DFT results

Q: What does MS-PBEl give for Rb$_3$Na$_2$AuSb$_2$ in R-3m, no. 166?
A: The hole mass (harmonic mean over directions) is 0.554 m_e.

Q: What does mBEEF give for CaBi$_2$O$_4$ in R-3m, no. 166?
A: The hole mass (harmonic mean over directions) is 1.366 m_e.

Q: What does r2SCAN+rVV10 give for BiGaO3 in P21/c (remark: doubtful)?
A: The hole mass (harmonic mean over directions) is 2.080 m_e.

Q: What does r²SCAN give for lithium orthovanadate in P2/c, no. 13?
A: The hole mass (harmonic mean over directions) is 1.420 m_e.